DFT results

Within HSE06 hybrid DFT, Au on Si's site in diamond cubic Si [Fd-3m] (charge 0, spin 1/2, about C1 symmetry, nucleus: Si with 4 Si at 2.35 to 2.36 Å, 3.81 Å from the atom with the most spin) (remark: not the lowest state that a search found; the ground state is unsure; the isotropic part lacks core polarization) is found to have a principal ²⁹Si hyperfine value (smallest in size) of -15.2 MHz, a principal ²⁹Si hyperfine value (middle in size) of -15.8 MHz and a principal ²⁹Si hyperfine value (largest in size) of -29.4 MHz.